Simulation summary

Compound & System & Theory & Remark & Reaction threshold energy from thermochemistry at 0 K [eV] \\
\hline
gas-phase dissociative ionization e⁻ + Co(CO)(NO)(NMe3) → Co(NO)(NMe3)⁺ + CO + 2 e⁻ & - & B2GP-PLYP-D3(BJ)//ωB97X-D3(BJ) & not checked against measurements; a ground state's spin is unsure & 7.28 \\
gas-phase ion-pair formation e⁻ + AsMe2(NEtMe) → AsMe(NEtMe)⁺ + CH3⁻ + e⁻ & - & r2SCAN-D4//ωB97X-D3(BJ) & not checked against measurements & 8.77 \\
gas-phase dissociative ionization e⁻ + GaMe2(OAc) → GaMe(OAc)⁺ + CH3 + 2 e⁻ & - & CCSD(T)//ωB97X-D3(BJ) & not checked against measurements & 9.73 \\
the gas-phase ion-pair formation e⁻ + WO2(NMe2) → WO2⁻ + NMe2⁺ (rearranged) + e⁻ & - & ωB97M-V//ωB97X-D3(BJ) & not checked against measurements & 7.88 \\
the gas-phase ion-pair formation e⁻ + SeCl(OSiMe3) → Se(OSiMe3)⁺ + Cl⁻ + e⁻ & - & PBE0-D3(BJ)//ωB97X-D3(BJ) & not checked against measurements & 7.12 \\
the gas-phase dissociative electron attachment e⁻ + TaClBr4 → TaBr4 + Cl⁻ & - & CCSD(T)//ωB97X-D3(BJ) & not checked against measurements & -0.04 \\
gas-phase dissociative ionization e⁻ + TeMe(NiPr2) → TeMe⁺ + NiPr2 + 2 e⁻ & - & CCSD(T)//ωB97X-D3(BJ) & not checked against measurements & 10.06 \\
the gas-phase dissociative electron attachment e⁻ + MoCl5(NH2) → MoCl4(NH2) + Cl⁻ & - & CCSD(T)//ωB97X-D3(BJ) & not checked against measurements; some of this molecule's thresholds have a large triples correction & -2.30 \\
gas-phase ion-pair formation e⁻ + Sc(NMe2)3 → Sc(NMe2)2⁺ + NMe2⁻ + e⁻ & - & PBE0-D3(BJ)//ωB97X-D3(BJ) & not checked against measurements & 8.46 \\
the gas-phase dissociative electron attachment e⁻ + YCl2(NiPr2) → YCl(NiPr2)⁻ (rearranged) + Cl & - & r2SCAN-D4//ωB97X-D3(BJ) & not checked against measurements & 4.70 \\
the gas-phase ion-pair formation e⁻ + Co(acac)(CO) → Co(acac)⁻ + CO⁺ + e⁻ & acac: acetylacetonato & PBE0-D3(BJ)//ωB97X-D3(BJ) & not checked against measurements & 15.47 \\
the gas-phase dissociative ionization e⁻ + Y(NMe2)2(OH) → Y(NMe2)2 + OH⁺ + 2 e⁻ & - & r2SCAN-D4//ωB97X-D3(BJ) & not checked against measurements & 18.19 \\
gas-phase dissociative electron attachment e⁻ + Te(NHMe)(NEtMe) → Te(NHMe) + NEtMe⁻ & - & r2SCAN-D4//ωB97X-D3(BJ) & not checked against measurements & 1.02 \\
gas-phase dissociative ionization e⁻ + Co(MeCp)(chd) → Co(MeCp) + chd⁺ + 2 e⁻ & chd: 1,3-cyclohexadiene & r2SCAN-D4//ωB97X-D3(BJ) & not checked against measurements; the double hybrid and the other functionals disagree & 11.06 \\
gas-phase dissociative ionization e⁻ + MgCp(NEt2) → Mg(NEt2)⁺ (rearranged) + Cp + 2 e⁻ & - & PBE0-D3(BJ)//ωB97X-D3(BJ) & not checked against measurements & 10.13 \\
MoCl5⁺ + pyridine + 2 e⁻ channel of gas-phase electron-impact ionization of MoCl5(py) & py: pyridine & r2SCAN-D4//ωB97X-D3(BJ) & not checked against measurements & 9.99 \\
dissociative electron capture by Co(SiCl3)(CO) in the gas phase giving Co(CO) + SiCl3⁻ & - & CCSD(T)//ωB97X-D3(BJ) & not checked against measurements & 0.08 \\
gas-phase dissociative electron attachment e⁻ + MnCp(CO)(N2) → MnCp(N2)⁻ (as loosely held pieces) + CO & - & B2GP-PLYP-D3(BJ)//ωB97X-D3(BJ) & not checked against measurements; a ground state's spin is unsure; spin-contaminated & -0.08 \\
the gas-phase dissociative electron attachment e⁻ + TaCl3Br2 → TaCl3Br⁻ + Br & - & CCSD(T)//ωB97X-D3(BJ) & not checked against measurements; a ground state's spin is unsure & 0.99 \\
gas-phase ion-pair formation e⁻ + InF3(NHMe2) → InF3⁻ + HNMe2⁺ + e⁻ & - & CCSD(T)//ωB97X-D3(BJ) & not checked against measurements & 7.56 \\
gas-phase dissociative ionization e⁻ + ZrH(vinyl)3 → ZrH(vinyl)2 + C2H3⁺ + 2 e⁻ & - & PBE0-D3(BJ)//ωB97X-D3(BJ) & not checked against measurements & 12.07 \\
ion-pair production in the gas phase (e + WCl5(NiPr2) → WCl4(NiPr2)⁺ + Cl⁻ + e) & - & ωB97M-V//ωB97X-D3(BJ) & not checked against measurements & 5.76 \\
the gas-phase dissociative ionization e⁻ + SbCl3(SMe2) → SbCl2(SMe2) + Cl⁺ + 2 e⁻ & - & PBE0-D3(BJ)//ωB97X-D3(BJ) & not checked against measurements & 16.40 \\
gas-phase ion-pair formation e⁻ + Mn(OH)(Me-amd) → Mn(Me-amd)⁺ + OH⁻ + e⁻ & Me-amd: N,N'-dimethylacetamidinato & ωB97M-V//ωB97X-D3(BJ) & not checked against measurements & 8.66 \\